Calculated properties

rhombohedral Sr$_3$O$_2$(OH)$_2$ in R$\bar{3}$m by r2SCAN+rVV10 -> mean atomic volume 14.3 Å³/atom
BaSrC3 in P21/m by HSE06 -> theoretical direct gap E$_g$^dir 0.79 eV, theoretical band gap with SOC 0.79 eV
orthorhombic CuHgBe$_2$InTe$_5$ in C222$_1$ by HSE06 -> net magnetic moment μ 0.00 μ_B/atom
triclinic AlNbF$_8$ in P$\bar{1}$ by optB86b-vdW -> net magnetic moment μ 0.00 μ_B/atom